First-principles data

cubic AlMo4S8 [F-43m] was studied in DFT-r2SCAN (remark: doubtful: it includes the strain energy of another functional's geometry), where its heat of formation equals -1.02 eV per atom.